{"compound": "Au", "space_group": "Fm-3m", "method": "DFT-r2SCAN", "unit cell dimension a [Å]": 4.128, "density [g cm⁻³]": 18.59, "mean nearest-neighbour (NN) spacing [Å]": 2.919, "average distance between Au and its 12 nearest neighbours [Å]": 2.919, "measured": "a = 4.07 Å (fcc, 298 K), density = 19.3 g/cm³ (native gold)"}
{"compound": "ZnTe", "system": "substitutional As impurity at the Zn site, 1 in 27", "method": "DFT-r2SCAN", "unit cell dimension a [Å]": 6.141, "average nearest-neighbor distance at the 4-coordinate dopant site [Å]": 2.836, "lattice volume change on a per-atom basis [%]": 1.286}